Compound, Space group, Theory, Volume [Å³/atom]
S5SeSn6, No. 12, r2SCAN+rVV10, 24.5
La-Pd-Au-In compound La2PdAu3In4, No. 115, DFT-r2SCAN, 23.9
MgW4O12 (magnesium tungsten oxide), No. 1, r2SCAN+U, 12.2
C18H12F4N2S2, P21/c, r2SCAN+rVV10, 10.6
Sr2Mg5Si3, P4mm, DFT-r2SCAN, 24.0
PbGd2F8 (lead gadolinium fluoride), No. 12, DFT-r2SCAN, 13.9
GeK2Te5, No. 140, r2SCAN+rVV10, 33.4
La2Ir4SnAs3 (lanthanum iridium tin arsenide), No. 115, DFT-r2SCAN, 19.4